DFT results

GaSb, point defect Sn_Ga, in the q = +1 charge state by r2SCAN meta-GGA -> distance from Sn to Sb (the 4 nearest Sb) 2.81 Å, stretching force constant between Sn and Sb (the 4 nearest Sb) 5.7 eV/Å²